Ir/Ir(111), single adatom at an A-type step with alternating Ir and Ag edge atoms
functional: r2SCAN+rVV10
remark: the adatom is metastable, as it's lower once it enters or rearranges the surface; the added element's arrangement is assumed
step-foot site energy referenced to the terrace: -1.182 eV

a single Cu adatom at a B step (with a triangular microfacet), with Ge in every second site of its edge, of Cu(111)
functional: RPBE
remark: the added element's arrangement is assumed
step-foot site energy referenced to the terrace: -0.402 eV

single Au adatom at a close-packed step of Mo(110)
functional: r2SCAN+rVV10
remark: the slab's magnetism may be an artefact
step-foot site energy referenced to the terrace: -0.464 eV

Rh/Rh(111), single adatom at an A-type step with alternating Rh and Si edge atoms
functional: DFT-PBEsol
remark: the adatom is metastable, as it's lower once it enters or rearranges the surface; the added element's arrangement is assumed
step-foot site energy referenced to the terrace: -1.461 eV

isolated W adatom at the A step of stepped Ru(0001) (square microfacet)
functional: RPBE
remark: the adatom is metastable, as it's lower once it enters or rearranges the surface
step-foot site energy referenced to the terrace: -1.109 eV